Computed values

We ran r²SCAN on a Cd substitutional on Al (CdAl) (site 5 of 6) in ordered AlAs0.5Sb0.5 [Pm] (16.7% Cd) and found that its lattice constant a is 7.243 angstrom, its b-axis length is 4.158 angstrom, its cell length c is 10.56 angstrom, its mean dopant-site bond length (CN = 4) is 2.755 angstrom and its volumetric strain based on volume per atom is 1.591 %.
When hexagonal zirconium monoxide(10-10) (16.7 Å film) is calculated with HISS, the calculated Eg is 0.00 eV.